At the LAK on r²SCAN geometries level, an O atom (neighbours In at 2.08 Å (which has 3 O), In at 2.12 Å (5 O), In at 2.26 Å (5 O), In at 2.52 Å (6 O); 2.87 Å from the defect) at an O vacancy (charge 0; the missing O was bonded to 4 In; nearest metals In at 1.4 Å, In at 2.1 Å, In at 2.2 Å, In at 2.5 Å and In at 3.8 Å) in amorphous In-Ga-Zn-O (In:Ga:Zn = 10:1:1) (remark: such values missed their lab check; a learned potential made the glass; it may ionize in a larger cell; the sign means little, as η is near 1) shows a ¹⁷O quadrupolar coupling constant C_Q of 2.49 MHz and an EFG asymmetry parameter η of 0.96.